Computed values

* C6H12O14P2Zn (P-1): r2SCAN+rVV10 number of electrons in occupied 3p states per P atom 1.1, VBM-referenced center of mass of the occupied P 3p partial DOS -5.77 eV, number of electrons in occupied 2p states per O atom 4.9, VBM-referenced center of mass of the occupied O 2p partial DOS -3.83 eV
* PdHf3C (Cmcm): r²SCAN number of electrons in occupied 5d states per Hf atom 2.9, EF-referenced center of mass of the occupied Hf 5d partial DOS -2.29 eV, number of electrons in occupied 4d states per Pd atom 9.1, EF-referenced center of mass of the occupied Pd 4d partial DOS -3.87 eV, number of electrons in occupied 2p states per C atom 3.4, EF-referenced center of mass of the occupied C 2p partial DOS -3.31 eV
* TlCd2InBr6 (C2/c): r2SCAN+rVV10 theoretical band-gap energy 2.27 eV
* Ga2Pt2Sr (I4/mmm): r²SCAN hyperbolic bandwidth 0.00 eV, avg. Im ε_inter for λ from 800 to 2500 nm 28